Calculated properties

r²SCAN gives LiNi$_6$Si$_4$ (space group No. 187) an e-ph-limited resistivity at 300 K, minimised over current direction of 19.88 μΩ cm.
r²SCAN gives Pd$_8$Ge$_2$Si (space group No. 12) an e-ph-limited resistivity at 300 K, minimised over current direction of 13.12 μΩ cm.
r²SCAN gives ScZrGe4 (space group Amm2) an e-ph-limited resistivity at 300 K, minimised over current direction of 15.01 μΩ cm.
PBEsol predicts that Y$_3$Se$_2$S$_2$ (space group No. 12) has an e-ph-limited resistivity at 300 K, minimised over current direction of 25.31 μΩ cm, an electrical resistivity anisotropy ratio (max/min) of 1.86, an electron-phonon resistivity at 77 K in the Ziman approximation of 5.15 μΩ cm, a phonon-limited TCR at 300 K of 0.367 % per K, a τ$_{Drude}$(300 K) of 13.1 fs and a PBEsol plasma energy of 3.31 eV.
r²SCAN gives DyGa3 (space group R-3m) an e-ph-limited resistivity at 300 K, minimised over current direction of 23.09 μΩ cm.
PBEsol predicts that Fe4CoAl2 (space group I4/mmm) has an e-ph-limited resistivity at 300 K, minimised over current direction of 25.86 μΩ cm, an average current spin polarisation with electron–phonon scattering alone of -21 %, a magnitude of the mean spin polarization P of the phonon-limited conductivity of 21 % and a max. current spin polarization P$_{max}$ over all directions (e–ph scattering only) of 29 %.
r²SCAN gives Li$_4$Ca$_3$ (space group No. 139) an e-ph-limited resistivity at 300 K, minimised over current direction of 8.02 μΩ cm.
r²SCAN predicts that PrMg5Hg2 (space group Immm) has an e-ph-limited resistivity at 300 K, minimised over current direction of 12.81 μΩ cm.
r²SCAN gives BaCu2Ge (space group R-3m) (spin-orbit: if heavy) an e-ph-limited resistivity at 300 K, minimised over current direction of 26.34 μΩ cm, an electrical resistivity anisotropy ratio (max/min) of 4.17, a ρ$_{ph}$(77 K) from Ziman's formula (r2SCAN, with any SOC correction) of 7.93 μΩ cm, a (1/ρ)(dρ/dT) of the phonon-limited resistivity at 300 K in r2SCAN with any SOC correction of 0.341 % per K, a Drude momentum relaxation time of electrons at 300 K in r2SCAN, with any spin-orbit coupling correction included of 6.9 fs and a r²SCAN intraband plasma frequency with spin-orbit coupling correction, if any of 4.50 eV.
r²SCAN predicts that In$_2$Zr$_5$N$_3$ (space group No. 166) has an e-ph-limited resistivity at 300 K, minimised over current direction of 60.15 μΩ cm.
r²SCAN predicts that Sc3Se2S2 (space group C2/m) has an e-ph-limited resistivity at 300 K, minimised over current direction of 25.58 μΩ cm.
PBEsol gives ScIrSi (space group Pnma) an e-ph-limited resistivity at 300 K, minimised over current direction of 57.19 μΩ cm, an electrical resistivity anisotropy ratio (max/min) of 1.88, an electron-phonon resistivity at 77 K in the Ziman approximation of 9.09 μΩ cm, a phonon-limited TCR at 300 K of 0.383 % per K, a τ$_{Drude}$(300 K) of 17.2 fs and a PBEsol plasma energy of 2.03 eV.
PBEsol predicts that La$_4$N$_3$F (space group No. 221) has an e-ph-limited resistivity at 300 K, minimised over current direction of 36.66 μΩ cm, an electrical resistivity anisotropy ratio (max/min) of 1.00, an electron-phonon resistivity at 77 K in the Ziman approximation of 4.06 μΩ cm, a phonon-limited TCR at 300 K of 0.389 % per K, a τ$_{Drude}$(300 K) of 6.6 fs and a PBEsol plasma energy of 4.49 eV.
PBEsol predicts that V$_4$C$_3$ (space group No. 65) has an e-ph-limited resistivity at 300 K, minimised over current direction of 16.76 μΩ cm, an electrical resistivity anisotropy ratio (max/min) of 2.34, an electron-phonon resistivity at 77 K in the Ziman approximation of 1.37 μΩ cm, a phonon-limited TCR at 300 K of 0.477 % per K, a τ$_{Drude}$(300 K) of 12.3 fs and a PBEsol plasma energy of 4.02 eV.
r²SCAN predicts that Mg$_2$Ag$_5$ (space group No. 15) has an e-ph-limited resistivity at 300 K, minimised over current direction of 3.88 μΩ cm.
PBEsol gives Heusler Co$_2$ZrSn an e-ph-limited resistivity at 300 K, minimised over current direction of 29.82 μΩ cm, an average current spin polarisation with electron–phonon scattering alone of 100 %, a magnitude of the mean spin polarization P of the phonon-limited conductivity of 100 % and a max. current spin polarization P$_{max}$ over all directions (e–ph scattering only) of 100 %.